Computed values

We ran r2SCAN+SOC on Cu2Ru6Ti7Ta [C2/m] (far pair) and found that its density of states within about 0.4 eV of the Fermi level is 0.531 states/eV per atom.
When Mg_Mn (next to 4 Ge and 4 Mn) in Hg2CuTi-type CoMn2Ge (12.5% Mg) is calculated with r2SCAN meta-GGA, the density of states within about 0.4 eV of the Fermi level is 0.438 states/eV per atom, the spin polarisation near the Fermi level is -7.05 %, the net spin moment of the cell is 30.89 μB and the largest spin moment on one atom is 3.776 μB.
We ran GAM on Ni_Co^{×} in Al4Ni2CoRu [P4/mmm] (32-atom cell) and found that its density of states within about 0.4 eV of the Fermi level is 0.412 states/eV per atom, its spin polarisation near the Fermi level is -5.49 %, its net spin moment of the cell is 2.26 μB and its largest spin moment on one atom is 0.821 μB.
When As_Mn in L21 Co2MnGe (25% As) is calculated with HSEsol, the density of states within about 0.4 eV of the Fermi level is 0.273 states/eV per atom, the spin polarisation near the Fermi level is 10.35 %, the net spin moment of the cell is 18.89 μB and the largest spin moment on one atom is 3.726 μB.
We ran r2SCAN meta-GGA on Pt_Ni (12-fold site) in Ni4GeSi [P4mm] (1 in 16) and found that its density of states within about 0.4 eV of the Fermi level is 0.295 states/eV per atom.
We ran rev-vdW-DF2 on V4ZrHf [F-43m] and found that its density of states within about 0.4 eV of the Fermi level is 1.781 states/eV per atom.
We ran r2SCAN meta-GGA on Mn_V (site 3 of 3) in V3Ti4C3N4 [R3m] (11.1% Mn) (remark: doubtful: the cells may be in different spin or electronic states, so their differences needn't come from the stated change) and found that its density of states within about 0.4 eV of the Fermi level is 0.391 states/eV per atom, its spin polarisation near the Fermi level is 10.62 % and its net spin moment of the cell is 5.717 μB.
We ran DFT (PBEsol) on Mn_Cr^{×} in a sheet of MnCrSe4 (36-atom cell) and found that its density of states within about 0.4 eV of the Fermi level is 0.449 states/eV per atom, its spin polarisation near the Fermi level is 26.69 %, its net spin moment of the cell is 30.91 μB and its largest spin moment on one atom is 2.834 μB.
We ran r2SCAN meta-GGA on Bi_As (9-fold site) in Rh6SrAs4 [P-6m2] (1 in 12) and found that its density of states within about 0.4 eV of the Fermi level is 0.470 states/eV per atom.
We ran r2SCAN meta-GGA on Fe_Ni (4-fold site) in Ni3CoCa2As4 [C222] (1 in 9) and found that its density of states within about 0.4 eV of the Fermi level is 0.424 states/eV per atom, its spin polarisation near the Fermi level is -10.53 %, its net spin moment of the cell is 8.604 μB and its largest spin moment on one atom is 3.007 μB.
We ran HISS on Cd_Au in Al2AuZr2 [C2/m] (1 in 6) and found that its density of states within about 0.4 eV of the Fermi level is 0.388 states/eV per atom.
We ran HSE06 hybrid DFT on Hf4Cu4Ge2Si2BiSb3 [Fmm2] and found that its density of states within about 0.4 eV of the Fermi level is 0.185 states/eV per atom.
We ran BLYP on W4C3 [I4/mmm] and found that its density of states within about 0.4 eV of the Fermi level is 0.407 states/eV per atom.
When Sn_Al in Al3CuY3Si2 [P31m] (1 in 9) is calculated with HSE06 hybrid DFT, the density of states within about 0.4 eV of the Fermi level is 0.296 states/eV per atom.
When As_O (site 2 of 3) in Ruddlesden–Popper V2Sr3O7 (1 in 28) is calculated with r2SCAN meta-GGA (remark: doubtful: the cells may be in different spin or electronic states, so their differences needn't come from the stated change), the density of states within about 0.4 eV of the Fermi level is 0.214 states/eV per atom.
We ran HSEsol on SnAlAu2Ba [P4/nmm] and found that its density of states within about 0.4 eV of the Fermi level is 0.395 states/eV per atom.